Crystal	System	Theory	Remark	Result
reaction CuI* → Cu* + I* on Al-terminated θ-CuAl2(001) precovered with 10.9 Al per nm²	1.46 nm² surface supercell	rev-vdW-DF2	the saddle has no imaginary mode on a rigid slab	d$_{TS}$(Cu-I), breaking bond 3.28 Å; total net Bader charge of the adsorbed species in the TS geometry -1.92 e; ZPE correction to the forward barrier -0.01 eV
the reaction AlH2* + CuI* → AlH2I* + Cu* on Cu(111)	-	rev-vdW-DF2	close to its periodic image, so may depend on the cell's size	d$_{TS}$(Cu-I), breaking bond 4.33 Å; TS Al···I distance (bond formation) 3.36 Å; magnitude of the imaginary vibrational wavenumber at the saddle point, slab kept rigid 33 cm-1; total net Bader charge of the adsorbed species in the TS geometry 0.18 e; ZPE correction to the forward barrier 0.00 eV